CaSmBi2 [R-3m] by DFT-PBEsol (remark: 4f moments left out) -> magnetic moment 0.00 μB per atom
Ni4VO4(PO4)F2 [P21/c] by DFT (r2SCAN) -> magnetic moment 0.00 μB per atom
LiVS2 [R-3m] by r2SCAN+rVV10 (remark: the magnetic order is undecided) -> magnetic moment 0.00 μB per atom
CPN3 [I212121] by hybrid DFT (HSE06) -> magnetic moment 0.00 μB per atom